Simulation summary

[r2SCAN+rVV10] a-SiBCN containing 8 at.% H (Si₂₈B₂₄N₅₄C₈H₁₀ cell), reaction B-N + H2 → B-H + H-N of one molecule with one B-N bond, at one 1.46 Å bond picked for a low transition state, with the attacked B bonded to 1 N and 2 C, and the leaving N to 1 B and 2 Si at angles of 98° and 130° to the bond, with the molecule beside it, before it reacts (remark: the glass is a bond-switching model): distance between the attacked B and the leaving N = 1.46 Å, B(attacked)–H(attacking, from the molecule) distance = 4.95 Å, distance between the attacking H of the molecule and the transferred H = 0.75 Å, distance d(N–H) between the leaving and transferred atoms = 3.97 Å